{"compound": "Ge2 Nb3", "space_group": "P4/mbm", "method": "phonons alone in r2SCAN, at 300 K", "mean free path of electrons at 300 K in r2SCAN, with any correction for spin-orbit coupling [nm]": 2.7, "phonon-limited resistivity at 300 K in r2SCAN, with any correction for spin-orbit coupling [μΩ cm]": 64.40}
{"compound": "B6 Nb5 Ni2 Tc1", "space_group": "Cm", "method": "phonons alone in r2SCAN, at 300 K", "mean free path of electrons at 300 K in r2SCAN, with any correction for spin-orbit coupling [nm]": 4.0, "phonon-limited resistivity at 300 K [μΩ cm]": 56.09}
{"compound": "B2 Hf2 N1", "space_group": "R-3m", "method": "the Boltzmann equation for a metal (on r2SCAN's electron-phonon coupling, with PBEsol's spin-orbit correction)", "mean free path of electrons at 300 K in r2SCAN, with any correction for spin-orbit coupling [nm]": 17.1, "phonon-limited resistivity at 300 K [μΩ cm]": 12.94, "resistivity at 300 K of a square wire 8 nm wide in r2SCAN, with any correction for spin-orbit coupling [μΩ cm]": 31.2, "Drude lifetime of the electrons at 300 K in r2SCAN, with any correction for spin-orbit coupling [fs]": 18.3, "ratio of the highest to the lowest resistivity by direction in r2SCAN, with any correction for spin-orbit coupling": 2.15, "phonon-limited resistivity at 300 K along the best direction in r2SCAN, with any correction for spin-orbit coupling [μΩ cm]": 10.64}
{"compound": "rock-salt InAs", "space_group": "Fm-3m", "method": "phonons alone in r2SCAN, at 300 K", "mean free path of electrons at 300 K in r2SCAN, with any correction for spin-orbit coupling [nm]": 3.2, "phonon-limited resistivity at 300 K in r2SCAN, with any correction for spin-orbit coupling [μΩ cm]": 33.95}
{"compound": "C6 Ca2 Na1 S2", "space_group": "P3m1", "method": "phonons alone in r2SCAN, at 300 K", "mean free path of electrons at 300 K in r2SCAN, with any correction for spin-orbit coupling [nm]": 29.9, "phonon-limited resistivity at 300 K in r2SCAN, with any correction for spin-orbit coupling [μΩ cm]": 10.18}
{"compound": "Re2 Ta2 V1", "space_group": "Cmcm", "method": "the Boltzmann equation for a metal (on r2SCAN's electron-phonon coupling, with PBEsol's spin-orbit correction)", "mean free path of electrons at 300 K in r2SCAN, with any correction for spin-orbit coupling [nm]": 32.7, "phonon-limited resistivity at 300 K in r2SCAN, with any correction for spin-orbit coupling [μΩ cm]": 5.71, "resistivity at 300 K of a square wire 8 nm wide in r2SCAN, with any correction for spin-orbit coupling [μΩ cm]": 20.7, "Drude lifetime of the electrons at 300 K in r2SCAN, with any correction for spin-orbit coupling [fs]": 42.6, "ratio of the highest to the lowest resistivity by direction": 1.83, "phonon-limited resistivity at 300 K along the best direction [μΩ cm]": 4.82}
{"compound": "N4 Sc3 Zr1", "space_group": "I4/mmm", "method": "phonons alone in r2SCAN, at 300 K", "mean free path of electrons at 300 K in r2SCAN, with any correction for spin-orbit coupling [nm]": 16.0, "phonon-limited resistivity at 300 K in r2SCAN, with any correction for spin-orbit coupling [μΩ cm]": 11.01}
{"compound": "YSc2Ti3B12", "space_group": "P6/mmm", "method": "phonons alone in r2SCAN, at 300 K", "mean free path of electrons at 300 K in r2SCAN, with any correction for spin-orbit coupling [nm]": 15.6, "phonon-limited resistivity at 300 K in r2SCAN, with any correction for spin-orbit coupling [μΩ cm]": 8.15}